When monoclinic MgGeO3 (Cm) is calculated with MACE-MPA-0 (machine-learned potential), the shear modulus (Hill average) is 51.57 GPa, the Young's modulus (Hill average) is 133.5 GPa, the highest zone-centre vibration of the computed cell is 765.2 cm⁻¹, the Poisson's ratio (Hill average) is 0.294, the longitudinal speed of sound in a polycrystal is 6.434 km/s and the transverse speed of sound in a polycrystal is 3.473 km/s. Experimentally, MgGeO3 (ilmenite structure, R-3) has a longitudinal speed of sound of 7.97 km/s (polycrystal) and a transverse speed of sound of 4.21 km/s (polycrystal).
We ran HISS on the (110) face of tetragonal ScSbSe (P4/nmm) (8.0 Å film) and found that its calculated band gap is 0.00 eV.
We ran DFT (LDA) on Cl on the S site in tetragonal AgInGeS4 (I-4) (1 in 20) (remark: doubtful: it includes the strain energy of another functional's geometry) and found that its substitution energy is 0.47 eV.
When monoclinic Y8ZnAl2 (C2/m) is calculated with DFT-PBEsol, the lowest optical phonon at the zone centre (negative if imaginary) is 36.64 cm⁻¹.
We ran r2SCAN+rVV10 on the (010) face of monoclinic Pb3SnS4 (P21/m) (4.1 Å film) and found that its electron affinity is 3.09 eV.
We ran MACE-MPA-0 (machine-learned potential) on monoclinic Al2V2O7 (C2/c) and found that its volume is 11.8 Å³/atom.
When I substituting for Te (site 1 of 6) in Sn3Ge5Se2Te6 (Cm) (1 in 18) is calculated with r2SCAN+SOC (remark: doubtful: it includes the strain energy of another functional's geometry), the substitution energy is 0.48 eV.
We ran r2SCAN+SOC on a neutral As antisite on the Se site (site 1 of 2) in monoclinic Y6GaAs2Se3 (C2/m) (36-atom cell, from the pure elements) (remark: doubtful: it includes the strain energy of another functional's geometry) and found that its formation energy is 0.63 eV.
We ran HSEsol on the (100) face of tetragonal GaSb (I-4m2) (13.6 Å film) and found that its work function is 4.40 eV. When GaSb (F-43m) is measured, the work function is 4 eV (single crystal, (100) face, p-type).
When the (10-10) face of hexagonal Hf6GeAs2 (P-62m) (18.7 Å film) is calculated with HSE12s (remark: doubtful: it includes the strain energy of another functional's geometry), the surface energy is 1.70 J/m2.
When MoRh2Al (P4/mmm) is calculated with MACE-MPA-0 (machine-learned potential), the shear modulus (Hill average) is 126.4 GPa, the Young's modulus (Hill average) is 323.5 GPa, the elastic constant C11 is 434.8 GPa, the elastic constant C12 is 128.3 GPa, the elastic constant C13 is 178.8 GPa and the elastic constant C33 is 360.0 GPa.
We ran SevenNet-l3i5 (machine-learned potential) on tetragonal SrCuNiP2 (I-4m2) and found that its shear modulus (Hill average) is 36.81 GPa, its Young's modulus (Hill average) is 94.34 GPa, its elastic constant C11 is 151.4 GPa, its elastic constant C12 is 43.55 GPa, its elastic constant C13 is 59.55 GPa and its elastic constant C33 is 68.08 GPa.